Crystal & System & Functional & Remark & Result \\
\hline
clean (100) surface of TiN & reaction Mo(cht)(CO)3 → C10H7MoO3* + H* (by C-H scission, on the surface's metal atoms; Mo(cht)(CO)3 = tricarbonyl(cycloheptatriene)molybdenum) at a full inhibitor layer of pyridine (bound by pyridine → C5H4N* + ½ H2; 4.5 per nm²), less one molecule per cell,, A = 1.78 nm² per cell & r2SCAN+rVV10 & not checked against measurements; its electronic state is in doubt & activation barrier relative to the adsorbed state 2.35 eV \\
clean Cu(111) & reaction Rh(acac)3 → Rh(acac)2* + acac* (Rh(acac)3 = tris(acetylacetonato)rhodium), A = 1.48 nm² per cell & r2SCAN+rVV10 & this method missed its lab check on barriers; a lower, reacted state exists & activation barrier relative to the adsorbed state 0.65 eV \\
amorphous SiO2 with 4.1 F per nm² & reaction Mo(PhEt)2 → Mo(PhEt)* + PhEt (Mo(PhEt)2 = bis(ethylbenzene)molybdenum), 1.45 nm² cell & HSE06-D3(BJ)//r2SCAN+rVV10 & r2SCAN+rVV10 missed its lab check on barriers; a lower path may exist; one patch of a glass that a learned potential made; the products lie above the transition state; the slab has a lower form & activation barrier relative to the adsorbed state 2.23 eV \\
a-Al$_2$O$_3$ with a surface OH coverage of 7.2 per nm² & reaction [C6H5N]H* + ZnEt2 → [C6H5N]ZnEt* + C2H6 (ZnEt2 = diethylzinc) at a full inhibitor layer of aniline (bound by aniline + OH* → C6H6N* + H2O; 4.5 per nm²), less one molecule per cell,, A = 1.11 nm² per cell & rev-vdW-DF2//r2SCAN+rVV10 & not checked against measurements; an unconfirmed saddle; crowded by its periodic images; one patch of a glass that a learned potential made; the slab has a lower form & activation barrier relative to the adsorbed state 1.53 eV \\
β-Si3N4(0001) with 6.0 Cl and 6.0 NH per nm² & reaction MoF6 → MoF5(Cl)* + F* (in which the surface's Si-Cl bond parts, with what it took from the surface in brackets), 1.50 nm² cell & HSE06-D3(BJ)//r2SCAN+rVV10 & r2SCAN+rVV10 missed its lab check on barriers & activation barrier relative to the adsorbed state 1.87 eV; E$_{TS}$ − E(separated reactants) 1.59 eV \\
Si$_{0.5}$Ge$_{0.5}$(100) with OH on each dimer's Si and H on its Ge, on alternate sides of the row & reaction Mo(CO)6 → Mo(CO)5* + CO, A = 1.22 nm² per cell & rev-vdW-DF2//r2SCAN+rVV10 & r2SCAN+rVV10 missed its lab check on barriers; one random arrangement of the alloy & activation barrier relative to the adsorbed state 1.23 eV; E$_{TS}$ − E(separated reactants) 0.74 eV \\
Si(110), with one H on each top Si atom & reaction Si-H* + MoCl5 → Si-MoCl4* + HCl, 1.25 nm² cell & optB88-vdW//r2SCAN+rVV10 & r2SCAN+rVV10 missed its lab check on barriers; a spin crossing wasn't calculated & activation barrier relative to the adsorbed state 1.27 eV; E$_{TS}$ − E(separated reactants) 0.63 eV \\
clean Co(0001) & reaction Mo(NtBu)2(NMe2)2 → Mo(NtBu)(NMe2)2* + NtBu* (Mo(NtBu)2(NMe2)2 = bis(tert-butylimido)bis(dimethylamido)molybdenum), A = 1.47 nm² per cell & rev-vdW-DF2//r2SCAN+rVV10 & r2SCAN+rVV10 missed its lab check on barriers; a higher saddle may lie on the way & activation barrier relative to the adsorbed state 0.11 eV; E$_{TS}$ − E(separated reactants) -2.08 eV \\
wurtzite CoO(0001) with 5.7 bridging OH per nm² (a model of cobalt's native oxide) & reaction O-H* + Mo(NtBu)2(NMe2)2 → O-Mo(NtBu)(NHtBu)(NMe2)2* (Mo(NtBu)2(NMe2)2 = bis(tert-butylimido)bis(dimethylamido)molybdenum), 1.40 nm² cell & optB88-vdW//r2SCAN+rVV10 & r2SCAN+rVV10 missed its lab check on barriers; this method nearly closes the oxide's gap & activation barrier relative to the adsorbed state 0.36 eV; E$_{TS}$ − E(separated reactants) -1.45 eV \\
amorphous MoO3 with 4.1 OH per nm² (a model of molybdenum's native oxide) & reaction Ru(tmm)(CO)3 → Ru(tmm)(CO)2* + CO (Ru(tmm)(CO)3 = tricarbonyl(trimethylenemethane)ruthenium) at a full inhibitor layer of pyridine (bound by pyridine → C5H4N* + H*; 2.0 per nm²), 1.46 nm² cell & optB88-vdW//r2SCAN+rVV10 & not checked against measurements; a structure isn't fully relaxed; its electronic state is in doubt; one patch of a glass that a learned potential made & activation barrier relative to the adsorbed state 1.62 eV \\
amine-functionalized monoclinic HfO$_2$(001) bearing 3.8 bridging NH$_2$ and 3.8 bridging OH groups per square nanometer & reaction N-H* + MoO2Cl2 → N-MoO2Cl* + HCl, A = 1.06 nm² per cell & ωB97M-V//r2SCAN+rVV10 & r2SCAN+rVV10 missed its lab check on barriers; a higher saddle may lie on the way; the slab has a lower form & activation barrier relative to the adsorbed state 1.15 eV; E$_{TS}$ − E(separated reactants) -0.86 eV \\
disordered RuO2 layer on Ru(0001), with 3.8 OH per nm² (a model of ruthenium's native oxide) & reaction [C4H9S]* + MoCl5 → Cl* + [C4H9S]MoCl4 at a full inhibitor layer of butanethiol (bound by BuSH + OH* → C4H9S* + H2O; 3.8 per nm²), less one molecule per cell,, 1.57 nm² cell & optB88-vdW//r2SCAN+rVV10 & not checked against measurements; from a constrained structure, not a true saddle; its electronic state is in doubt; one patch of a glass that a learned potential made; the adsorbed precursor is ionized, so this holds only at about one per cell; the reference layer relaxed to a lower form & activation barrier relative to the adsorbed state 0.19 eV \\
clean Ru(0001) & reaction Si(NCO)4 → Si(NCO)3* + NCO*, A = 1.01 nm² per cell & r2SCAN+rVV10 & this method missed its lab check on barriers; a lower path may exist & activation barrier relative to the adsorbed state 0.98 eV; E$_{TS}$ − E(separated reactants) -1.88 eV \\
clean C54-TiSi$_2$(001) & reaction C2H5O* → C2H4 + OH* at a full inhibitor layer of ethanol (bound by EtOH → C2H5O* + H*; 5.1 per nm²), A = 1.57 nm² per cell & r2SCAN+rVV10 & this method missed its lab check on layers' densities and losses; a lower path may exist; the slab has a lower form & E$_a$ 1.69 eV \\
amorphous WO3 with 4.1 OH per nm² (a model of tungsten's native oxide), carrying the product of MoO2(acac)2 → MoO2(acac)* + acac* & reaction MoO2(acac)* + H2 → MoHO2* + Hacac, A = 1.46 nm² per cell & rev-vdW-DF2//r2SCAN+rVV10 & not checked against measurements; one patch of a glass that a learned potential made; the precursor's own reaction is doubtful & activation barrier relative to the adsorbed state 1.11 eV; E$_{TS}$ − E(separated reactants) 1.03 eV; reaction energy before product desorption, relative to the separated reactants 0.90 eV \\
bare Si-Co-Si-terminated CoSi$_2$(111) surface & reaction MoCl5 → MoCl4* + Cl* at a full inhibitor layer of aniline (bound by aniline → C6H6N* + H*; 3.6 per nm²), A = 1.10 nm² per cell & rev-vdW-DF2//r2SCAN+rVV10 & not checked against measurements; an unconfirmed saddle; the adsorbed precursor is ionized, so this holds only at about one per cell & activation barrier relative to the adsorbed state 0.52 eV \\
H-passivated Ge(100)-2×1 with each dimer atom bonded to one H & reaction MoO2Cl2 → MoO2Cl2* (in which the surface's Ge-Ge bond parts), A = 1.28 nm² per cell & r2SCAN+rVV10 & this method missed its lab check on barriers & activation barrier relative to the adsorbed state 1.36 eV; E$_{TS}$ − E(separated reactants) 0.89 eV \\
(2×1)-O/Mo(110) with 1/2 ML of O at 3-fold sites & reaction MoCl5 → MoCl4* + Cl* at a full inhibitor layer of butanethiol (bound by BuSH → C4H9S* + ½ H2; 5.0 per nm²), less one molecule per cell,, A = 1.82 nm² per cell & r2SCAN+rVV10 & not checked against measurements; an unconfirmed saddle; the adsorbed precursor is ionized, so this holds only at about one per cell; the reference layer relaxed to a lower form & activation barrier relative to the adsorbed state 0.16 eV \\
clean W(110) & reaction Ru(acac)3 → C15H20O6Ru* + H* (by C-H scission; Ru(acac)3 = tris(acetylacetonato)ruthenium), A = 1.48 nm² per cell & optB88-vdW//r2SCAN+rVV10 & r2SCAN+rVV10 missed its lab check on barriers; a lower path may exist; crowded by its periodic images; the adsorbed molecule has a nearly broken bond & activation barrier relative to the adsorbed state 1.74 eV \\
distorted bare cubic TaN(100) surface & reaction Ru(EtCp)(dmpd) → Ru(EtCp)* + dmpd* (Ru(EtCp)(dmpd) = (2,4-dimethylpentadienyl)(ethylcyclopentadienyl)ruthenium), A = 1.54 nm² per cell & rev-vdW-DF2//r2SCAN+rVV10 & r2SCAN+rVV10 missed its lab check on barriers; a higher saddle may lie on the way; a structure isn't fully relaxed; an unconfirmed saddle; crowded by its periodic images; its electronic state is in doubt; the adsorbed molecule has a nearly broken bond; the ideal slab's distortion is peculiar to this cell & activation barrier relative to the adsorbed state 1.71 eV \\